DFT results

At the r²SCAN+rVV10 level, Pnma CaTiO3(010) on Pnma MoO3(100) shows a shortest distance across of 2.42 Å. At the r²SCAN+rVV10 with HSE06 band edges level, a film of orthorhombic NiSi(011) on rhombohedral YOF(0001) (remark: this method failed a lab check: a barrier's change between two metals on one substrate) shows an electron barrier of 1.97 eV and a hole barrier of 4.69 eV. At the r²SCAN+rVV10 with HSE06 band edges level, a film of cubic Laves phase MgCu2(111) on hexagonal CdSe(10-10) (remark: this method failed a lab check: a barrier's change between two metals on one substrate) shows an electron barrier of -0.000658 eV and a hole barrier of 1.46 eV. At the r²SCAN+rVV10 with HSE06 band edges level, I4/mmm Pt2Si(101) on P21/c La2SiO5(100) (remark: this method failed a lab check: a barrier's change between two metals on one substrate) shows an electron barrier of 2.88 eV and a hole barrier of 3.36 eV. According to r²SCAN+rVV10 with HSE06 band edges, a vertical MgAl2Se4/MoSi2N4 heterostructure of monolayers (remark: this method failed a lab check: barrier for holes) has a hole barrier from the lower sheet into the upper of -0.641 eV. At the r²SCAN+rVV10 level, monolayer antimonene on Ag(111) shows a unrelaxed work of separation of 0.893 J/m², a spacing of 2.61 Å, a work function of the contact of 4.44 eV and a change of vacuum level on adding the sheet of -0.369 eV. At the r²SCAN+rVV10 level, orthorhombic YGe3(001) on rhombohedral RbTmO2(0001) shows a shortest distance across of 3.56 Å and an interface dipole of 2.53 eV. At the r²SCAN+rVV10 level, orthorhombic SrSn(010) on fcc Cu(111) shows a work of separation of 1.48 J/m², a shortest distance across of 2.68 Å and a contact potential of -3.00 eV.